Calculations on CoOsF6 (R-3, No. 148) with PBEsol+SOC yield a highest spin magnetic moment among all atomic sites of 2.643 Bohr magnetons and a maximum on-site orbital magnetic moment (absolute value) of 0.272 Bohr magnetons. With r2SCAN, we obtain for Y2VAsO8 (I-4, No. 82) a formation energy of -2.99 eV atom⁻¹. With r2SCAN+SOC, we obtain for MgZr2Mo (P4/mmm, No. 123) a computed energy gap of 0.00 eV. With r2SCAN+SOC, we obtain for a neutral niobium-site vacancy (V_Nb) (next to 4 Nb and 4 W) in Nb3WMo2 (Cmmm, No. 65) (24 atoms per supercell, pure elements as reference) (remark: doubtful: it includes the strain energy of another functional's geometry) a formation enthalpy of 3.76 eV. With PBEsol, we obtain for a (110)-oriented slab of Sc2HfGa (roughly 9 angstroms thick, using the ordered phase's crystallographic axes) an a of 4.512 Å, a cell length b of 7.984 Å, an average distance from each atom to its closest neighbor of 2.899 Å and a z_max − z_min of the atomic positions of 6.834 Å. With PBEsol, we obtain for Ga substituting for Zn in Mg5Zn (R32) (1 in 8) a density of electronic states g(E) within roughly 0.4 eV on either side of the Fermi level of 0.346 states/eV per atom. Calculations on a neutral fluorine-site vacancy (V_F) in a sheet of ZrP2O6F2 (33 atoms per supercell) with HSE06 yield a z_max − z_min of the atomic positions of 6.269 Å, an average nearest-neighbor outward relaxation at the defect site of -0.033 Å and a max. displacement of host atoms of 0.033 Å. Calculations on Zr3HfTi2Pd6 (Cmmm, No. 65) with optB88-vdW yield a computed energy gap of 0.00 eV.